Relaxed structures from a DFT study of Zn on Ag's site at the 1/2⟨110⟩ edge dislocation in Ag (Fm-3m)

They can include metastable forms and reference structures, such as a clean host or a free molecule. Learned potentials proposed many of the starting structures, and made any amorphous part.

The defect in the dipole's cell (Ag743Zn), relaxed in PBEsol with the first 504 atoms held:
744
Lattice="44.7243 0 0 0.0742 28.0606 2.4825 0 0 9.93" pbc="T T T"
Ag 2.851 1.278 0.74
Ag 17.828 1.309 0.727
Ag 5.831 1.37 0.713
Ag 8.823 1.406 0.7
Ag 11.834 1.407 0.698
Ag 14.84 1.382 0.706
Ag 21.371 8.113 0.733
Ag 35.686 0.871 0.828
Ag 38.652 0.923 0.821
Ag 41.619 1.02 0.801
Ag 44.594 1.149 0.772
Ag 20.813 1.187 0.76
Ag 2.205 8.219 0.763
Ag 18.615 8.267 0.823
Ag 4.942 8.344 0.886
Ag 15.89 8.344 0.969
Ag 7.666 8.354 1.034
Ag 10.408 8.318 1.119
Ag 13.159 8.323 1.093
Ag 7.291 3.689 1.427
Ag 10.323 3.689 1.405
Ag 13.361 3.683 1.412
Ag 16.388 3.652 1.448
Ag 22.384 3.413 1.539
Ag 1.283 3.509 1.516
Ag 19.396 3.549 1.497
Ag 4.277 3.631 1.471
Ag 34.165 10.188 1.512
Ag 36.99 10.206 1.524
Ag 39.812 10.262 1.542
Ag 28.304 3.215 1.581
Ag 31.247 3.175 1.585
Ag 34.188 3.17 1.587
Ag 37.128 3.201 1.586
Ag 25.353 3.294 1.567
Ag 40.073 3.27 1.574
Ag 43.03 3.377 1.551
Ag 42.62 10.367 1.566
Ag 0.684 10.513 1.605
Ag 20.121 10.562 1.635
Ag 39.712 17.345 1.584
Ag 3.462 10.659 1.667
Ag 6.243 10.733 1.748
Ag 17.342 10.686 1.708
Ag 42.49 17.479 1.653
Ag 0.55 17.631 1.697
Ag 3.353 17.748 1.724
Ag 6.171 17.817 1.743
Ag 14.646 17.824 1.748
Ag 9.02 10.729 1.817
Ag 11.79 10.718 1.832
Ag 14.562 10.723 1.789
Ag 8.997 17.844 1.758
Ag 11.822 17.844 1.761
Ag 8.808 5.973 2.09
Ag 11.844 5.965 2.076
Ag 14.892 5.957 2.115
Ag 17.975 5.896 2.209
Ag 5.738 5.956 2.161
Ag 41.464 5.625 2.344
Ag 23.972 5.651 2.331
Ag 44.409 5.737 2.311
Ag 21.005 5.773 2.288
Ag 2.676 5.865 2.253
Ag 29.819 5.511 2.363
Ag 32.726 5.492 2.366
Ag 35.631 5.503 2.367
Ag 38.542 5.545 2.361
Ag 26.904 5.562 2.354
Ag 38.371 12.588 2.378
Ag 41.173 12.672 2.41
Ag 43.964 12.809 2.443
Ag 7.437 27.154 2.445
Ag 10.408 27.176 2.444
Ag 13.383 27.163 2.445
Ag 2.026 12.96 2.481
Ag 4.818 13.067 2.527
Ag 40.976 19.775 2.482
Ag 40.269 26.726 2.541
Ag 43.249 26.849 2.509
Ag 1.503 26.981 2.479
Ag 4.472 27.089 2.455
Ag 16.354 27.112 2.452
Ag 7.614 13.105 2.576
Ag 10.404 13.104 2.605
Ag 13.193 13.098 2.594
Ag 15.985 13.076 2.55
Ag 43.745 19.926 2.555
Ag 1.839 20.052 2.575
Ag 4.688 20.14 2.578
Ag 7.549 20.188 2.581
Ag 10.413 20.203 2.584
Ag 13.275 20.193 2.583
Ag 37.287 26.649 2.564
Ag 1.36 1.215 3.238
Ag 4.34 1.331 3.207
Ag 19.32 1.252 3.226
Ag 7.325 1.394 3.187
Ag 10.328 1.41 3.181
Ag 13.339 1.399 3.183
Ag 16.335 1.353 3.197
Ag 31.307 7.837 3.17
Ag 34.17 7.833 3.171
Ag 25.595 7.933 3.179
Ag 28.447 7.867 3.174
Ag 37.033 7.854 3.174
Ag 39.893 7.911 3.177
Ag 22.768 8.042 3.195
Ag 42.737 8.008 3.181
Ag 0.821 8.142 3.21
Ag 39.749 14.986 3.238
Ag 34.2 0.86 3.31
Ag 37.169 0.891 3.308
Ag 40.134 0.966 3.295
Ag 43.105 1.082 3.269
Ag 19.987 8.192 3.252
Ag 3.578 8.291 3.299
Ag 42.539 15.107 3.282
Ag 0.601 15.26 3.319
Ag 17.251 8.322 3.375
Ag 6.304 8.363 3.445
Ag 3.395 15.386 3.351
Ag 6.198 15.457 3.383
Ag 9.004 15.478 3.409
Ag 11.808 15.476 3.415
Ag 14.612 15.46 3.395
Ag 0.195 22.325 3.434
Ag 3.134 22.431 3.405
Ag 6.052 22.502 3.391
Ag 8.961 22.537 3.387
Ag 11.866 22.54 3.388
Ag 14.774 22.515 3.392
Ag 14.527 8.338 3.522
Ag 41.941 22.197 3.485
Ag 9.034 8.334 3.572
Ag 11.785 8.315 3.603
Ag 38.895 22.092 3.571
Ag 5.781 3.67 3.93
Ag 8.806 3.692 3.894
Ag 11.843 3.686 3.887
Ag 14.876 3.675 3.91
Ag 23.871 3.349 4.037
Ag 41.549 3.32 4.047
Ag 44.516 3.442 4.017
Ag 20.892 3.481 4.002
Ag 2.778 3.575 3.977
Ag 17.894 3.609 3.955
Ag 35.578 10.193 3.999
Ag 38.402 10.228 4.015
Ag 41.218 10.309 4.035
Ag 26.83 3.249 4.058
Ag 29.776 3.19 4.066
Ag 32.718 3.168 4.068
Ag 35.658 3.181 4.069
Ag 38.599 3.23 4.064
Ag 44.016 10.436 4.065
Ag 2.073 10.59 4.115
Ag 41.101 17.405 4.104
Ag 18.733 10.634 4.151
Ag 4.852 10.708 4.189
Ag 15.952 10.715 4.233
Ag 43.88 17.557 4.16
Ag 1.949 17.695 4.195
Ag 4.76 17.789 4.216
Ag 7.584 17.835 4.234
Ag 10.41 17.846 4.244
Ag 13.234 17.837 4.239
Ag 43.327 24.556 4.23
Ag 1.575 24.684 4.197
Ag 4.529 24.784 4.176
Ag 7.472 24.844 4.168
Ag 16.298 24.805 4.175
Ag 10.412 24.866 4.168
Ag 13.353 24.854 4.169
Ag 7.633 10.738 4.27
Ag 10.406 10.721 4.314
Ag 13.175 10.72 4.3
Ag 40.337 24.427 4.273
Ag 16.433 5.937 4.64
Ag 7.278 5.972 4.6
Ag 10.327 5.968 4.559
Ag 13.363 5.963 4.571
Ag 19.499 5.839 4.736
Ag 4.199 5.92 4.693
Ag 28.363 5.532 4.842
Ag 31.273 5.498 4.847
Ag 34.178 5.494 4.849
Ag 37.086 5.52 4.848
Ag 25.441 5.602 4.827
Ag 40.001 5.581 4.837
Ag 22.495 5.708 4.795
Ag 42.932 5.678 4.812
Ag 1.173 5.801 4.769
Ag 36.968 12.568 4.845
Ag 39.773 12.623 4.877
Ag 42.57 12.736 4.909
Ag 0.633 12.886 4.944
Ag 39.609 19.711 4.902
Ag 2.988 27.04 4.948
Ag 5.954 27.127 4.931
Ag 14.869 27.143 4.93
Ag 17.839 27.069 4.942
Ag 8.922 27.17 4.926
Ag 11.896 27.174 4.927
Ag 3.421 13.022 4.986
Ag 17.383 13.045 5.007
Ag 6.216 13.094 5.035
Ag 42.354 19.851 5.01
Ag 38.779 26.68 5.037
Ag 41.759 26.784 5.008
Ag 44.739 26.916 4.976
Ag 9.01 13.107 5.078
Ag 11.798 13.101 5.087
Ag 14.588 13.092 5.058
Ag 0.425 19.994 5.052
Ag 3.261 20.101 5.06
Ag 6.118 20.168 5.062
Ag 8.981 20.199 5.065
Ag 11.844 20.201 5.067
Ag 14.705 20.178 5.064
Ag 44.594 1.149 5.736
Ag 20.813 1.187 5.725
Ag 2.851 1.278 5.705
Ag 17.828 1.309 5.692
Ag 5.831 1.37 5.678
Ag 8.823 1.406 5.665
Ag 11.834 1.407 5.663
Ag 14.84 1.382 5.671
Ag 29.877 7.848 5.654
Ag 32.739 7.832 5.652
Ag 35.602 7.84 5.655
Ag 27.019 7.895 5.659
Ag 38.464 7.878 5.658
Ag 24.177 7.982 5.667
Ag 41.318 7.954 5.66
Ag 21.371 8.113 5.698
Ag 44.147 8.07 5.673
Ag 2.206 8.219 5.728
Ag 38.352 14.95 5.695
Ag 41.145 15.039 5.744
Ag 35.686 0.87 5.793
Ag 38.651 0.923 5.786
Ag 41.619 1.02 5.766
Ag 18.615 8.267 5.788
Ag 43.932 15.184 5.784
Ag 1.997 15.329 5.818
Ag 4.796 15.429 5.849
Ag 4.942 8.344 5.851
Ag 15.89 8.344 5.934
Ag 16.013 15.44 5.86
Ag 7.601 15.472 5.88
Ag 10.407 15.479 5.898
Ag 13.21 15.471 5.89
Ag 43.437 22.262 5.939
Ag 1.668 22.382 5.9
Ag 4.594 22.471 5.879
Ag 7.507 22.523 5.871
Ag 10.414 22.542 5.87
Ag 13.32 22.531 5.872
Ag 7.666 8.354 5.999
Ag 40.428 22.137 6.005
Ag 10.408 8.318 6.084
Ag 13.159 8.323 6.058
Ag 4.277 3.631 6.436
Ag 7.291 3.689 6.392
Ag 10.324 3.689 6.37
Ag 13.361 3.683 6.378
Ag 16.388 3.652 6.413
Ag 28.304 3.215 6.546
Ag 25.353 3.294 6.532
Ag 40.073 3.27 6.54
Ag 22.384 3.413 6.504
Ag 43.03 3.377 6.516
Ag 1.283 3.509 6.481
Ag 19.396 3.549 6.462
Ag 34.165 10.188 6.477
Ag 36.99 10.206 6.489
Ag 39.812 10.262 6.507
Ag 42.62 10.367 6.531
Ag 39.712 17.345 6.549
Ag 31.247 3.175 6.55
Ag 34.188 3.17 6.552
Ag 37.128 3.201 6.55
Ag 0.684 10.512 6.57
Ag 20.121 10.562 6.6
Ag 3.462 10.659 6.632
Ag 42.49 17.479 6.618
Ag 8.942 24.859 6.65
Ag 6.243 10.733 6.713
Ag 17.343 10.687 6.673
Ag 0.55 17.631 6.662
Ag 3.353 17.748 6.689
Ag 6.171 17.817 6.708
Ag 8.997 17.844 6.723
Ag 11.822 17.844 6.725
Ag 14.646 17.824 6.713
Ag 41.834 24.489 6.733
Ag 0.092 24.622 6.695
Ag 3.054 24.738 6.667
Ag 6.001 24.819 6.653
Ag 14.825 24.834 6.654
Ag 11.883 24.864 6.651
Ag 9.02 10.73 6.781
Ag 11.79 10.718 6.797
Ag 14.563 10.723 6.754
Ag 38.835 24.379 6.779
Ag 11.843 5.965 7.041
Ag 5.738 5.956 7.126
Ag 8.807 5.973 7.055
Ag 14.893 5.957 7.08
Ag 2.676 5.865 7.218
Ag 17.974 5.896 7.174
Ag 29.819 5.511 7.328
Ag 32.726 5.492 7.331
Ag 35.631 5.503 7.332
Ag 38.542 5.546 7.326
Ag 26.904 5.562 7.319
Ag 41.464 5.625 7.309
Ag 23.972 5.651 7.296
Ag 44.409 5.737 7.276
Ag 21.005 5.773 7.252
Ag 38.371 12.589 7.343
Ag 41.173 12.673 7.375
Ag 43.964 12.809 7.408
Ag 2.026 12.96 7.446
Ag 40.976 19.775 7.447
Ag 1.503 26.981 7.444
Ag 4.472 27.089 7.42
Ag 16.354 27.112 7.416
Ag 7.437 27.154 7.41
Ag 10.408 27.176 7.409
Ag 13.383 27.163 7.411
Ag 4.818 13.067 7.492
Ag 7.614 13.105 7.541
Ag 15.985 13.076 7.515
Ag 43.745 19.926 7.52
Ag 1.839 20.052 7.54
Ag 4.688 20.14 7.543
Ag 7.549 20.188 7.546
Ag 10.413 20.203 7.549
Ag 13.275 20.193 7.548
Ag 37.287 26.649 7.529
Ag 40.269 26.726 7.506
Ag 43.249 26.849 7.474
Ag 10.404 13.104 7.57
Ag 13.192 13.098 7.559
Ag 10.327 1.41 8.146
Ag 13.339 1.398 8.148
Ag 31.307 7.837 8.135
Ag 34.17 7.833 8.136
Ag 25.595 7.933 8.144
Ag 28.447 7.867 8.139
Ag 37.033 7.854 8.139
Ag 39.893 7.911 8.141
Ag 42.737 8.008 8.146
Ag 43.105 1.082 8.234
Ag 1.36 1.215 8.203
Ag 4.34 1.331 8.172
Ag 19.32 1.252 8.191
Ag 7.325 1.394 8.152
Ag 16.335 1.353 8.162
Ag 22.768 8.043 8.16
Ag 0.821 8.142 8.175
Ag 19.987 8.192 8.217
Ag 39.749 14.986 8.203
Ag 42.539 15.107 8.247
Ag 34.2 0.86 8.275
Ag 37.169 0.891 8.273
Ag 40.134 0.966 8.26
Ag 3.578 8.291 8.264
Ag 17.251 8.322 8.34
Ag 0.601 15.26 8.284
Ag 3.395 15.386 8.316
Ag 6.198 15.457 8.348
Ag 6.304 8.363 8.41
Ag 9.004 15.478 8.374
Ag 11.808 15.476 8.38
Ag 14.612 15.46 8.36
Ag 41.941 22.198 8.45
Ag 0.196 22.325 8.399
Ag 3.134 22.43 8.37
Ag 6.052 22.502 8.356
Ag 8.961 22.537 8.352
Ag 11.866 22.54 8.353
Ag 14.774 22.515 8.357
Ag 9.034 8.333 8.537
Ag 14.527 8.338 8.487
Ag 38.895 22.092 8.536
Ag 11.785 8.315 8.568
Ag 2.778 3.575 8.942
Ag 17.894 3.609 8.92
Ag 5.782 3.67 8.895
Ag 8.805 3.692 8.86
Ag 11.843 3.686 8.852
Ag 14.877 3.675 8.874
Ag 26.83 3.249 9.023
Ag 29.776 3.19 9.031
Ag 32.718 3.168 9.033
Ag 35.658 3.181 9.034
Ag 38.599 3.23 9.029
Ag 23.871 3.349 9.002
Ag 41.55 3.319 9.012
Ag 44.516 3.442 8.982
Ag 20.893 3.481 8.967
Ag 35.578 10.193 8.964
Ag 38.402 10.228 8.98
Ag 41.218 10.309 9
Ag 44.016 10.436 9.03
Ag 2.073 10.59 9.08
Ag 18.732 10.634 9.116
Ag 41.101 17.405 9.068
Ag 43.88 17.557 9.124
Ag 4.529 24.783 9.141
Ag 7.472 24.844 9.133
Ag 16.298 24.805 9.14
Ag 10.413 24.866 9.133
Ag 13.353 24.854 9.134
Ag 4.852 10.708 9.154
Ag 7.633 10.737 9.235
Ag 15.952 10.715 9.198
Ag 1.949 17.695 9.159
Ag 4.761 17.789 9.18
Ag 7.584 17.835 9.198
Ag 10.41 17.847 9.208
Ag 13.234 17.837 9.203
Ag 40.337 24.427 9.238
Ag 43.327 24.556 9.195
Ag 1.575 24.684 9.162
Ag 10.405 10.721 9.279
Ag 13.175 10.721 9.265
Ag 10.328 5.968 9.524
Ag 13.363 5.963 9.535
Ag 16.434 5.937 9.606
Ag 7.278 5.973 9.566
Ag 1.173 5.801 9.734
Ag 19.5 5.839 9.701
Ag 4.199 5.92 9.658
Ag 28.363 5.532 9.807
Ag 31.273 5.498 9.812
Ag 34.178 5.494 9.814
Ag 37.086 5.52 9.813
Ag 25.441 5.602 9.792
Ag 40.001 5.581 9.802
Ag 22.495 5.708 9.76
Ag 42.932 5.678 9.777
Ag 36.968 12.568 9.81
Ag 39.773 12.623 9.842
Ag 42.57 12.736 9.874
Ag 0.633 12.886 9.909
Ag 39.609 19.711 9.866
Ag 44.739 26.916 9.94
Ag 2.988 27.04 9.912
Ag 5.954 27.127 9.895
Ag 14.869 27.143 9.894
Ag 17.839 27.069 9.906
Ag 8.921 27.17 9.89
Ag 11.896 27.174 9.892
Ag 3.421 13.022 9.951
Ag 17.383 13.045 9.972
Ag 6.216 13.094 10
Ag 9.01 13.106 10.043
Ag 14.588 13.092 10.023
Ag 42.354 19.851 9.974
Ag 0.425 19.994 10.016
Ag 3.261 20.101 10.024
Ag 6.118 20.168 10.026
Ag 8.981 20.199 10.029
Ag 11.844 20.201 10.031
Ag 14.705 20.178 10.028
Ag 38.779 26.68 10.001
Ag 41.759 26.784 9.972
Ag 11.798 13.101 10.052
Ag 29.877 7.848 10.619
Ag 32.739 7.832 10.617
Ag 35.602 7.84 10.62
Ag 27.019 7.895 10.624
Ag 38.464 7.878 10.623
Ag 24.177 7.982 10.632
Ag 41.318 7.954 10.625
Ag 44.147 8.07 10.638
Ag 38.352 14.95 10.66
Ag 41.145 15.039 10.708
Ag 43.932 15.184 10.748
Ag 1.997 15.329 10.782
Ag 4.796 15.429 10.813
Ag 16.014 15.439 10.824
Ag 7.601 15.472 10.844
Ag 4.595 22.471 10.843
Ag 7.507 22.523 10.835
Ag 10.414 22.542 10.834
Ag 13.32 22.531 10.836
Ag 10.406 15.479 10.862
Ag 13.21 15.471 10.854
Ag 43.437 22.262 10.903
Ag 1.668 22.382 10.864
Ag 40.428 22.137 10.969
Ag 3.054 24.739 11.631
Ag 6.002 24.819 11.617
Ag 14.825 24.834 11.618
Ag 8.943 24.859 11.614
Ag 11.883 24.864 11.615
Ag 38.835 24.379 11.743
Ag 41.834 24.489 11.697
Ag 0.092 24.622 11.659
Ag 26.769 0.941 0.817
Ag 29.736 0.878 0.826
Ag 32.71 0.857 0.826
Ag 23.798 1.049 0.792
Ag 28.517 10.223 1.528
Ag 31.339 10.195 1.513
Ag 25.703 10.29 1.553
Ag 22.904 10.408 1.585
Ag 25.841 17.394 1.592
Ag 23.064 17.526 1.659
Ag 20.276 17.669 1.701
Ag 17.468 17.769 1.727
Ag 32.747 19.723 2.142
Ag 29.964 19.723 2.191
Ag 35.508 19.69 2.205
Ag 32.761 12.558 2.337
Ag 35.565 12.558 2.349
Zn 27.302 19.661 2.337
Ag 38.242 19.675 2.345
Ag 27.155 12.613 2.385
Ag 29.957 12.573 2.352
Ag 24.357 12.709 2.421
Ag 21.567 12.854 2.457
Ag 18.78 12.996 2.5
Ag 24.641 19.819 2.491
Ag 25.296 26.745 2.532
Ag 22.307 26.885 2.5
Ag 19.326 27.015 2.47
Ag 21.832 19.964 2.558
Ag 18.995 20.08 2.575
Ag 16.138 20.155 2.579
Ag 31.27 26.625 2.568
Ag 34.287 26.625 2.572
Ag 28.274 26.657 2.559
Ag 31.373 14.938 3.151
Ag 34.16 14.93 3.15
Ag 36.953 14.933 3.187
Ag 25.788 15.019 3.242
Ag 28.581 14.956 3.189
Ag 28.251 0.904 3.305
Ag 31.221 0.863 3.308
Ag 25.283 0.99 3.288
Ag 22.307 1.116 3.258
Ag 22.998 15.145 3.287
Ag 20.211 15.299 3.325
Ag 17.415 15.407 3.36
Ag 20.631 22.356 3.427
Ag 17.693 22.454 3.403
Ag 26.673 22.039 3.541
Ag 23.605 22.225 3.475
Ag 29.76 22.088 3.659
Ag 32.782 22.07 3.677
Ag 35.82 22.059 3.651
Ag 30.001 17.316 3.948
Ag 32.769 17.319 3.917
Ag 35.541 17.3 3.948
Ag 27.108 10.249 4.022
Ag 29.928 10.205 4.001
Ag 32.752 10.189 3.993
Ag 24.301 10.342 4.05
Ag 27.222 17.342 4.017
Ag 38.32 17.309 4.024
Ag 21.511 10.483 4.09
Ag 24.438 17.431 4.11
Ag 21.665 17.597 4.164
Ag 18.87 17.724 4.197
Ag 16.057 17.802 4.221
Ag 22.228 24.588 4.22
Ag 19.253 24.715 4.191
Ag 34.301 24.345 4.345
Ag 25.234 24.43 4.254
Ag 28.217 24.35 4.309
Ag 31.266 24.356 4.346
Ag 37.328 24.351 4.318
Ag 31.382 19.722 4.629
Ag 34.14 19.71 4.641
Ag 28.631 19.707 4.691
Ag 28.556 12.587 4.849
Ag 31.359 12.562 4.823
Ag 34.163 12.555 4.822
Ag 36.881 19.672 4.751
Ag 25.755 12.653 4.885
Ag 22.961 12.775 4.921
Ag 25.935 19.716 4.912
Ag 20.175 12.931 4.961
Ag 23.202 19.886 5.016
Ag 29.766 26.636 5.049
Ag 26.782 26.694 5.03
Ag 23.806 26.808 4.995
Ag 20.817 26.951 4.966
Ag 20.404 20.026 5.051
Ag 17.565 20.123 5.059
Ag 32.783 26.628 5.055
Ag 35.791 26.632 5.052
Ag 29.978 14.94 5.649
Ag 32.767 14.933 5.628
Ag 35.557 14.927 5.648
Ag 27.185 14.975 5.698
Ag 26.769 0.942 5.782
Ag 29.736 0.878 5.79
Ag 32.711 0.858 5.791
Ag 23.796 1.052 5.758
Ag 24.391 15.069 5.751
Ag 21.607 15.226 5.79
Ag 18.815 15.361 5.825
Ag 22.111 22.296 5.931
Ag 19.158 22.411 5.895
Ag 16.232 22.489 5.878
Ag 25.129 22.156 5.989
Ag 28.206 22.08 6.099
Ag 37.354 22.066 6.1
Ag 31.268 22.073 6.158
Ag 34.297 22.063 6.152
Ag 31.386 17.316 6.407
Ag 34.155 17.31 6.407
Ag 28.517 10.222 6.493
Ag 31.34 10.193 6.478
Ag 25.702 10.289 6.517
Ag 28.611 17.32 6.456
Ag 36.93 17.296 6.465
Ag 22.903 10.407 6.55
Ag 25.831 17.367 6.552
Ag 23.057 17.519 6.625
Ag 20.272 17.667 6.665
Ag 17.466 17.769 6.693
Ag 23.727 24.517 6.716
Ag 20.738 24.657 6.686
Ag 17.774 24.765 6.663
Ag 32.783 24.348 6.832
Ag 35.816 24.342 6.818
Ag 26.721 24.396 6.773
Ag 29.741 24.35 6.816
Ag 30.017 19.707 7.137
Ag 32.767 19.719 7.105
Ag 35.516 19.69 7.169
Ag 27.154 12.61 7.35
Ag 29.957 12.568 7.316
Ag 32.761 12.556 7.302
Ag 35.565 12.558 7.314
Ag 27.302 19.695 7.304
Ag 38.245 19.675 7.31
Ag 24.356 12.705 7.387
Ag 21.568 12.856 7.423
Ag 19.327 27.015 7.435
Ag 18.78 12.997 7.465
Ag 24.583 19.808 7.469
Ag 21.811 19.963 7.524
Ag 18.988 20.08 7.541
Ag 16.137 20.155 7.545
Ag 31.274 26.629 7.534
Ag 34.289 26.626 7.538
Ag 28.274 26.66 7.527
Ag 25.292 26.753 7.499
Ag 22.311 26.883 7.462
Ag 31.373 14.933 8.116
Ag 34.161 14.929 8.116
Ag 22.306 1.118 8.225
Ag 28.582 14.948 8.152
Ag 36.953 14.933 8.152
Ag 25.787 15.011 8.209
Ag 28.253 0.904 8.27
Ag 31.222 0.863 8.273
Ag 25.285 0.991 8.254
Ag 23.001 15.15 8.255
Ag 20.213 15.3 8.291
Ag 17.416 15.408 8.325
Ag 23.604 22.233 8.435
Ag 20.628 22.359 8.393
Ag 17.692 22.455 8.367
Ag 26.648 22.11 8.527
Ag 29.734 22.064 8.621
Ag 32.781 22.067 8.641
Ag 35.819 22.059 8.617
Ag 30.001 17.308 8.906
Ag 32.77 17.316 8.882
Ag 35.541 17.3 8.913
Ag 27.108 10.25 8.988
Ag 29.927 10.205 8.967
Ag 32.752 10.189 8.958
Ag 24.301 10.342 9.016
Ag 27.223 17.325 8.985
Ag 38.321 17.309 8.99
Ag 21.511 10.484 9.055
Ag 24.45 17.445 9.077
Ag 21.67 17.599 9.13
Ag 18.873 17.725 9.163
Ag 16.058 17.802 9.186
Ag 25.218 24.458 9.228
Ag 22.227 24.592 9.183
Ag 19.253 24.716 9.156
Ag 31.259 24.345 9.307
Ag 34.299 24.343 9.311
Ag 28.227 24.352 9.283
Ag 37.328 24.351 9.283
Ag 31.39 19.716 9.597
Ag 34.143 19.71 9.609
Ag 28.665 19.672 9.698
Ag 36.882 19.672 9.718
Ag 28.555 12.589 9.815
Ag 31.358 12.563 9.789
Ag 34.162 12.556 9.788
Ag 25.755 12.655 9.852
Ag 22.962 12.779 9.887
Ag 20.175 12.932 9.926
Ag 25.973 19.746 9.912
Ag 20.816 26.953 9.93
Ag 23.215 19.892 9.987
Ag 20.41 20.028 10.019
Ag 17.566 20.123 10.026
Ag 29.77 26.636 10.014
Ag 32.78 26.624 10.019
Ag 35.791 26.631 10.017
Ag 26.785 26.695 9.998
Ag 23.8 26.817 9.965
Ag 29.976 14.947 10.615
Ag 32.764 14.936 10.594
Ag 35.555 14.928 10.613
Ag 27.185 14.981 10.667
Ag 24.394 15.081 10.716
Ag 21.608 15.229 10.756
Ag 18.816 15.361 10.79
Ag 16.231 22.488 10.843
Ag 22.109 22.3 10.893
Ag 19.157 22.411 10.861
Ag 25.102 22.18 10.952
Ag 28.186 22.025 11.078
Ag 31.264 22.067 11.115
Ag 34.294 22.063 11.119
Ag 37.353 22.066 11.065
Ag 28.603 17.337 11.435
Ag 31.376 17.328 11.371
Ag 34.15 17.312 11.374
Ag 36.928 17.297 11.43
Ag 17.773 24.765 11.629
Ag 26.728 24.379 11.737
Ag 23.716 24.525 11.69
Ag 20.735 24.658 11.651
Ag 29.732 24.338 11.774
Ag 32.778 24.346 11.795
Ag 35.815 24.342 11.783
